DFT results

At the r²SCAN with HSE06 band edges level, the point defect C_{i} in ordered Mg0.125Zn0.875Se (No. 216) (ordered phase of the alloy, optimal growth conditions for incorporation, C chemical potential 0 eV relative to its elemental reference) (remark: a lower state may be missing; not checked against measurements) shows a charge-state +3 formation energy (EF at the VB maximum) of 3.98 eV, a charge-state +2 formation energy (EF at the VB maximum) of 3.95 eV, a charge-state +1 formation energy (EF at the VB maximum) of 4.38 eV, a charge-state 0 formation energy (EF at the VB maximum) of 5.39 eV, a charge-state -1 formation energy (EF at the VB maximum) of 7.38 eV and a charge-state -2 formation energy (EF at the VB maximum) of 9.95 eV.
At the r²SCAN with HSE06 band edges level, Re on Al's site in MgAl2O4 spinel (Fd-3m) (in the growth that favours it most, with chemical potentials relative to the elements of 0 eV for Re and -4.72 eV for Al) (remark: not checked against measurements) shows a charge-state +2 formation energy (EF at the VB maximum) of -3.91 eV, a charge-state +1 formation energy (EF at the VB maximum) of -2.17 eV, a charge-state 0 formation energy (EF at the VB maximum) of 2.47 eV, a charge-state -1 formation energy (EF at the VB maximum) of 8.23 eV, a charge-state -2 formation energy (EF at the VB maximum) of 15.08 eV and a defect formation energy with EF halfway between the VBM and CBM of 1.42 eV.
At the r²SCAN+rVV10 with HSE06 band edges level, the point defect Cu_{Al} in ordered AlSb0.75As0.25 (No. 215) (atomically ordered alloy, growth limit most favourable to defect formation, copper and aluminum chemical potentials of -0.11 and -0.48 eV, respectively, measured from the elements) (remark: not converged with the cell's size; not checked against measurements) shows a charge-state +1 formation energy (EF at the VB maximum) of 1.78 eV.
According to r²SCAN with HSE06 band edges, B-site vanadium in Al7BN8 (No. 8) (atomically ordered alloy, growth limit most favourable to defect formation, vanadium and boron chemical potentials of -1.68 and -1.72 eV, respectively, measured from the elements) (remark: the host itself is unstable; the chemical potentials are unsure; not checked against measurements) has a charge-state +2 formation energy (EF at the VB maximum) of -4.80 eV, a charge-state +1 formation energy (EF at the VB maximum) of -3.29 eV, a charge-state 0 formation energy (EF at the VB maximum) of -1.05 eV, a charge-state -1 formation energy (EF at the VB maximum) of 3.13 eV, a charge-state -2 formation energy (EF at the VB maximum) of 8.54 eV and a defect formation energy with EF halfway between the VBM and CBM of -1.05 eV.